Calculated properties

When the (100) face of Sn2RhZnSr (P4/nmm) (thickness t = 4.6 Å) is calculated with r²SCAN, the work function is 3.48 eV.
We ran GGA-PBEsol on Ag2YLa (Fm-3m) and found that its computed band gap is 0.00 eV.
We ran GGA-PBEsol on a neutral boron monovacancy (V(B)) in CoRuLaB2 (I-4m2) (25-atom simulation cell) and found that its density of states within about 0.4 eV of the Fermi level is 0.629 states/eV per atom.
When the (110) face of Cu4Au5Ge (P4/mmm) (thickness t = 4.4 Å) is calculated with BEEF-vdW, the density of states within about 0.2 eV of the Fermi level is 0.373 states/eV per atom.